amorphous Ta2O5, reaction Ta-O + HCl → Ta-Cl + H-O of one molecule with one Ta-O bond, at one 2.01 Å bond picked for a low transition state, with the attacked Ta bonded to 5 O, and the leaving O to 3 Ta at angles of 100° and 141° to the bond, in the product / r2SCAN+rVV10 (remark: a learned potential made the glass; the attacked bond doesn't fully break) / net atomic charge on the attacked Ta (Bader) 2.90 e / leaving O Bader charge -1.34 e / net Bader charge on the reacting molecule's Cl -0.60 e / transferred-H Bader charge 0.65 e